formula & space group & case & theory & ionization energy [eV] \\
\hline
K2NiCl4 & I4/mmm & (100) surface, 11.8 Å film & HSE06 hybrid DFT & 6.67 \\
Cd$_{2}$SeTe(100) surface & Pmn2$_{1}$, no. 31 & 4.5 Å thick & DFT (PBEsol) & 5.54 \\
ZnMg$_{2}$SSe$_{2}$(100) surface & Cmc2$_{1}$, no. 36 & 6.2 Å thick & r2SCAN meta-GGA & 6.02 \\
Mo$_{2}$Se$_{3}$Te & P2/m, no. 10 & 2D slab, 2 monolayers & HSE06+D3 & 5.04 \\